First-principles data

1. Si(SiH3)2(OH)-H cluster (silicon model) with its Si-H bond oxidized by H2O2 and HCl in aqueous solution, 3 additional explicit water molecules, 1 M preassociated etchant, stepwise oxidation: PBE0-D3(BJ)/SMD//B3LYP-D4 (remark: this method missed its lab check) ΔG(separated reactants → reactant complex) at 25 °C 15.7 kJ mol⁻¹, Gibbs free energy of the first transition state (Si-O bond formation and H transfer) relative to the separated reactants at 25 °C 45.0 kJ mol⁻¹, free-energy difference at 25 °C (first intermediate, an adduct, minus separated reactants) 47.2 kJ mol⁻¹, Gibbs free energy of the second transition state (H transfer) relative to the separated reactants at 25 °C 50.8 kJ mol⁻¹, Gibbs free energy of the second intermediate (adduct) relative to the separated reactants at 25 °C 46.0 kJ mol⁻¹, Gibbs energy of the third transition state relative to the separated reactants (H-O forms, Si-H breaks, O-O breaks and 3 H transfers, 25 °C) 96.0 kJ/mol
2. reaction Ru(cymene)(chd)* + O* → Ru(cyclo[CH2CHCHCHCHCH])(cymene)* + OH* on Ru(0001), chd: 1,3-cyclohexadiene, cymene: p-cymene: harmonic transition-state theory on optB88-vdW//rev-vdW-DF2 (remark: the same calculation in rev-vdW-DF2 missed its lab check on barriers; an adsorbate's ring lies on the surface, and has nearly left its metal) log10 of the reverse rate coefficient in s⁻¹ per surface site at 300 °C, for unit coverages of the reacting species -16.5
3. amorphous SiO2 film surface carrying 4.1 fluorine atoms per nm², etch step (*O)SiF3 + Cl(g) → *O• + SiClF3(g) (Cl• breaking the last Si-O back bond, from the Si side; once the site has reacted with 2 HF), initial bond lengths at one Si site: Si–F 1.56, 1.57, 1.57 Å, Si–O 1.60 Å, cell area 1.45 nm²: rev-vdW-DF2//r2SCAN+rVV10 (remark: r2SCAN+rVV10 missed its lab check on barriers; one patch of a glass that a learned potential made; one site of one small amorphous model; semilocal DFT tends to lower or remove radicals' barriers; the surface is metastable, as it has a lower form) activation energy from the adsorbed state 1.32 eV, transition-state energy relative to the adsorbed products 0.11 eV, overall activation energy with desorption included, taken as the largest climb from any state to a later one 1.64 eV
4. reaction Mo(PhEt)2* → Mo(PhEt)* + PhEt* on Mo(321) precovered with 0.6 PhEt per nm², 1.67 nm² cell, PhEt: ethylbenzene: r2SCAN+rVV10//rev-vdW-DF2 (remark: the same calculation in rev-vdW-DF2 missed its lab check on clean surfaces' barriers) transition-state destabilization relative to the clean surface, both energies referenced to the gas (positive = less stable) 0.34 eV
5. OH adsorbed on fluorinated bixbyite Y2O3(111), with 9.3 F per nm², coverage 0.52 per nm², intact: RPBE-D3//r2SCAN+rVV10 (remark: not checked against measurements; a self-trapped state could be lower; the gap nearly closes, so it's sensitive to the cell and method; one of several forms of this termination; a bond of the surface opens) adsorption energy (negative if bound) -1.46 eV
6. MoS2, lattice Mo atom given an initial recoil energy, 2H, PKA with 6 S neighbours, 150 atoms, T = 0 K, r2SCAN+rVV10 lattice, ≈3° from the reverse of one bond vector, 42° from the closest bond vector, θ_c = 47°, passing 1.3 Å from the S atom 3.8 Å ahead, one run with E_PKA = 27.1 eV: r2SCAN molecular dynamics PKA displacement magnitude Δr(t = 5.93 fs) 0.43 Å, PKA displacement magnitude Δr(t = 9.17 fs) 0.65 Å, PKA displacement magnitude Δr(t = 14.51 fs) 0.98 Å, PKA displacement magnitude Δr(t = 20.7 fs) 1.31 Å, PKA displacement magnitude Δr(t = 29.83 fs) 1.73 Å, PKA displacement magnitude Δr(t = 45.23 fs) 2.32 Å
7. RuSi (Pm-3m), Ga impurity, Δμ_i ≤ 0 and vacancy E_f ≥ 0 as the only bounds on the rich limits, no limits from other compounds: DFT (r2SCAN) (remark: this method missed its lab check; may not be converged with the cell's size; this route is in doubt) Ru-rich equilibrium activation enthalpy of diffusion via V_Ru, with its most stable site as the zero of energy 7.61 eV, Ru-rich equilibrium activation enthalpy of diffusion via V_Si, with its most stable site as the zero of energy 2.03 eV, Si-rich equilibrium activation enthalpy of diffusion via V_Ru, with its most stable site as the zero of energy 6.80 eV, Si-rich equilibrium activation enthalpy of diffusion via V_Si, with its most stable site as the zero of energy 2.30 eV
8. HfO2(-111) (monoclinic, hydroxylated, 2.3 terminal OH nm⁻² + 2.3 bridging OH nm⁻²), C atom (in C6H19N3OTa; bonded to 3 H and N; one of 6 alike) of the adsorbed product of the step O-Ta(NMe2)4* + H2O → O-Ta(NMe2)3(OH)* + HNMe2 (earlier: Ta(NMe2)5 binds at O-H and loses NMe2 as HNMe2), at a coverage of 0.76/nm²: r2SCAN+rVV10 (remark: the product may have lower forms) smallest bond length d(C–H) 1.09 Å, d_max(C–H) 1.10 Å, C–N bond length 1.46 Å, height above the topmost non-hydrogen atom of the adsorbate-free surface 1.8 Å